DFT results

RPBE ΔSCF on r2SCAN+rVV10 geometries predicts that a surface Co atom (bonded to 7 Si, and to 2 C of the adsorbate; 0.2 Å below the adsorbate-free surface's top heavy atom) beside intact adsorbed hexafluoroacetylacetone (enol) on clean Si-Co-Si trilayer-terminated CoSi<sub>2</sub>(111) (coverage 0.91 × 10¹⁴ cm⁻²) (remark: its lab check passed, but had no case like this; its calibration, in a metal, may not carry over) has a core-level Co 2p3/2 binding energy (from the Fermi level, calibrated to one measured line) of 778.74 eV.
PBEsol ΔSCF on r2SCAN+rVV10 geometries predicts that a surface Co atom (bonded to 9 Co, and to Cl of the adsorbate; 0.1 Å above the adsorbate-free surface's top heavy atom; one of 3 alike) beside reacted SiHCl3 (split into Cl2Si (on Co), H (on Co) and Cl (on Co)) on pristine cobalt (0001) substrate (coverage 1.19 × 10¹⁴ cm⁻²) (remark: its lab check passed, but had no case like this; its calibration, in a metal, may not carry over; other products may be lower; about the mean of a spin-split line) has a core-level Co 2p3/2 binding energy (from the Fermi level, calibrated to one measured line) of 778.13 eV.
PBEsol ΔSCF on r2SCAN+rVV10 geometries predicts that a Co atom (in C6H5CoO; bonded to 6 C, and to 3 Ru of the surface) of reacted CoCp(CO)2 (split into C6H5CoO (on Ru) and CO (on Ru)) on bare Ru(0001) (coverage 0.99 per nm²) (remark: its lab check passed, but had no case like this; its calibration, in a metal, may not carry over; other products may be lower; less sure for a transition metal in a compound) has a core-level Co 2p3/2 binding energy (from the Fermi level, calibrated to one measured line) of 778.80 eV.